LiTiRhPb (space group F-43m) was studied in revTPSS (remark: doubtful), where its orientationally averaged effective hole mass (harmonic average) equals 0.991 m_0.
Within DFT-HSE06, Ag3SnF7 (space group R3m) (remark: doubtful) is found to have an orientationally averaged effective hole mass (harmonic average) of 3.760 m_0.
Within DFT-r2SCAN, LaAlTiO5 (space group C2/c) (on the lattice of LaAlSiO5) is found to have an orientationally averaged effective hole mass (harmonic average) of 2.985 m_0 and a median photon energy hν for optical transitions of 8.975 eV.
Within DFT-PBEsol, AlGa4NP4 (space group P1) (-2.4% biaxial strain in the (001) plane, other dimensions held) is found to have an orientationally averaged effective hole mass (harmonic average) of 0.364 m_0, a strain energy per atom of 16.29 meV/atom and a mean biaxial stress (tension positive) of -6.310 GPa.
Within DFT (LDA), C6H5BrN2 (space group P-1) (remark: doubtful) is found to have an orientationally averaged effective hole mass (harmonic average) of 4.333 m_0.
Cd3Zn3S2Se4 (space group Cm) was studied in DFT-PBEsol, where its orientationally averaged effective hole mass (harmonic average) equals 0.255 m_0.
Within DFT-PBEsol, Ag3AuCd2O8 (space group P-1) (-1.2% biaxial strain in the (010) plane) (remark: doubtful) is found to have an orientationally averaged effective hole mass (harmonic average) of 2.858 m_0.
Within DFT-r2SCAN, In3AlGaP2As3 (space group Pm) (-2.4% uniaxial strain along [001], other dimensions held) is found to have an orientationally averaged effective hole mass (harmonic average) of 0.167 m_0, a strain energy per atom of 6.007 meV/atom and a uniaxial stress (+ tensile, − compressive) of -3.280 GPa.
C3H6N10O3 (space group P1) (at 4 GPa) was studied in r2SCAN+rVV10, where its orientationally averaged effective hole mass (harmonic average) equals 1.733 m_0.
Mg3SnSe2Te2 (space group R3m) (+2.4% biaxial strain in the (11-20) plane, other dimensions held) was studied in DFT-PBEsol, where its orientationally averaged effective hole mass (harmonic average) equals 0.494 m_0, its strain energy per atom equals 10.60 meV/atom and its mean biaxial stress (tension positive) equals 2.743 GPa.
A 2D slab of ScSb3Se4Te2 (+2% uniaxial strain in its plane, at right angles to a shortest lattice vector) was studied in LAK, where its orientationally averaged effective hole mass (harmonic average) equals 0.569 m_0.
Within DFT-r2SCAN, Cs3SO4H (space group P-43m) (+2% uniaxial strain along [111], other dimensions held) is found to have an orientationally averaged effective hole mass (harmonic average) of 0.595 m_0, a strain energy per atom of 0.630 meV/atom and a uniaxial stress (+ tensile, − compressive) of 0.661 GPa.